First-principles data

When the (011) surface of farringtonite Mg3(PO4)2 (space group P21/c) is calculated with r2SCAN, the H2 adsorption energy ΔE_ads in the molecular state from r2SCAN is -0.19 eV.